Computed values

Hf3ZnC2 (P63/mmc) by DFT (r2SCAN) (remark: the magnetic order is undecided) -> magnetic moment 0.08 μB/atom